DFT results

The (010) facet of Hf3BSe3 (P21/m) (7.1 Å thick film) was studied in DFT (PBEsol), where its surface energy per unit area equals 1.60 J m-2.
Within PET-OMat-S (machine-learned potential), the (110) facet of Pt2Ni3 (I4/mmm) (7.6 Å thick film) is found to have a surface energy per unit area of 2.10 J m-2.
The (100) facet of MgSc2Sn2 (P4/mbm) (11.1 Å thick film) was studied in hybrid DFT (HSE06) (remark: doubtful: it includes the strain energy of another functional's geometry), where its surface energy per unit area equals 1.15 J m-2.
The (001) surface of CeRu4Sn6 (I-42m) (9.7 Å film) was studied in N12, where its surface energy per unit area equals 1.48 J m-2.